{"formula": "SiSe2", "sg": "I-42d", "xc": "PBEsol", "lowest zone-center optical phonon frequency (negative if imaginary) [cm^-1]": 64.65, "average κ_L at 300 K [W/m·K]": 4.794, "in-plane (⊥ c) lattice thermal conductivity at 300 K [W/m·K]": 4.479, "c-axis κ_lat at 300 K [W/m·K]": 5.423, "isotopically pure lattice thermal conductivity κ_pure at 300 K, averaged over x, y and z [W/m·K]": 4.995}